Simulation summary

Cu2 Ge1 Hg1 Se1 Te3 (Cm) was studied in HSE06 with spin-orbit coupling where it matters, at 300 K, where its HSE06 density-of-states hole mass m<sub>dh</sub> equals 0.33 m_0.